Calculated properties

Formula; Functional; Remark; Eth (thermochemical, 0 K) [eV]
e + InClBr₂ → Br + InClBr+ + 2e (dissociative ionization, gas phase); CCSD(T)//ωB97X-D3(BJ); not checked against measurements; 11.13
the gas-phase dissociative electron attachment e⁻ + GaCpMe → GaCp + CH3⁻; B2GP-PLYP-D3(BJ)//ωB97X-D3(BJ); not checked against measurements; 0.27
gas-phase dissociative ionization e⁻ + BBr3(SMe2) → BBr3⁺ + Me2S + 2 e⁻; B2GP-PLYP-D3(BJ)//ωB97X-D3(BJ); not checked against measurements; 11.19
gas-phase electron-impact dissociative ionization RuH(PF₃) + e⁻ → H⁺ + Ru(PF₃) + 2e⁻; B2GP-PLYP-D3(BJ)//ωB97X-D3(BJ); not checked against measurements; 16.34
gas-phase dissociative electron attachment e⁻ + Mo(NtBu)(NMe2)2 → Mo(NMe2)2⁻ + NtBu; r²SCAN-D4//ωB97X-D3(BJ); "not checked against measurements; the double hybrid and the other functionals disagree; a ground state's spin is unsure"; 4.18
electron-attachment-induced fragmentation of vapor-phase IrFCl₂ into IrCl₂⁻ and neutral F; CCSD(T)//ωB97X-D3(BJ); not checked against measurements; 0.09
gas-phase electron-impact dissociative ionization ReOF₄ + e⁻ → O⁺ + ReF₄ + 2e⁻; PBE0-D3(BJ)//ωB97X-D3(BJ); not checked against measurements; 19.94
electron-impact ion-pair formation from gas-phase ZrCl₂(OH)₂ giving ZrCl(OH)₂⁺ and Cl⁻; r²SCAN-D4//ωB97X-D3(BJ); not checked against measurements; 8.34
gas-phase ion-pair formation e⁻ + InCl2(OtBu) → InCl(OtBu)⁺ + Cl⁻ + e⁻; B2GP-PLYP-D3(BJ)//ωB97X-D3(BJ); not checked against measurements; 7.54
gas-phase dissociative electron attachment e⁻ + TiCpF2 → TiF2 + Cp⁻; PBE0-D3(BJ)//ωB97X-D3(BJ); not checked against measurements; 2.36
gas-phase dissociative ionization e⁻ + Si(OMe)3(OtBu) → Si(OMe)2(OtBu) + OCH3⁺ (rearranged) + 2 e⁻; B2GP-PLYP-D3(BJ)//ωB97X-D3(BJ); not checked against measurements; 12.50
gas-phase dissociative ionization e⁻ + Ga(OEt) → Ga + OEt⁺ (rearranged) + 2 e⁻; ωB97M-V//ωB97X-D3(BJ); not checked against measurements; 10.26